Computed values

With r2SCAN+rVV10, we obtain for a substrate-free SnO2 film (tetragonal rutile, P42/mnm) with (110) orientation and 2 layers of cations (bare surfaces) (remark: not checked against measurements) a surface stress along the cell's 3.20 Å edge (positive if tensile) of 3.61 N/m, a surface stress perpendicular to the cell's 3.20 Å edge (positive if tensile) of 0.04 N/m and a magnitude of the shear surface stress along the cell's 3.20 Å edge of 0.00 N/m.